Computed values

Cu₇Co in P6̄m2, #187 was studied in r2SCAN, where its mean atomic volume equals 12.5 Å^3/atom.
Within PBEsol, Ba3CaAg4Se2Te2F4 in I4mm (+0.8% biaxial strain in the (001) plane) is found to have a mean atomic volume of 22.2 Å^3/atom.
Sr₄SeTe₃ in Cmmm, #65 was studied in PET-MAD-S 1.6 (machine-learned potential), where its bulk modulus equals 37 GPa.
Within PET-OMat-S (machine-learned potential), In₂Co₂Pd₃ in C2/m, #12 is found to have a formation enthalpy of -0.17 eV per atom.
Mo₂Ta₄ZrHfC₆ in Pm, #6 ((010) plane strained biaxially by +0.75%) was studied in r2SCAN, where its length of lattice vector a equals 5.455 Å, its b equals 3.112 Å, its cell parameter along the c axis equals 10.52 Å, its ρ_calc equals 11.87 g/cm^3, its mean distance to the closest neighbouring atom equals 2.201 Å and its shortest center-to-vertex distance in the Ta coordination polyhedron equals 2.166 Å.
Cs2ThI6 in Fm-3m was studied in PBEsol, where its formation enthalpy equals -1.62 eV per atom.
CaCuAsF in P4/nmm (+1% uniaxial strain along [100]) was studied in HSE06, where its mean atomic volume equals 16.7 Å^3/atom.
Within r2SCAN, MnTiHfBa₃O₉ in P3m1, #156 is found to have a formation enthalpy of -3.25 eV per atom.
AlGa₂Sb₂P in Imm2, #44 was studied in LDA, where its formation enthalpy equals -0.23 eV per atom.
Rh₄HfLa₂Ge₃ in P4̄m2, #115 ((100) plane strained biaxially by +1%) was studied in MACE-MPA-0 (machine-learned potential), where its mean atomic volume equals 19.7 Å^3/atom.
Within GLLB-SC, silver gallium sulfide (AgGaS₂) in P3m1, #156 (-1.5% strain applied along the [112̄0] axis) is found to have a direction-averaged hole mass m_h (harmonic mean) of 0.725 m_0.
Ti₂SiMoC₄ in P3m1, #156 ((0001) plane strained biaxially by -3%) was studied in HSE06, where its density of states within about 0.4 eV of the Fermi energy equals 0.242 states/eV per atom.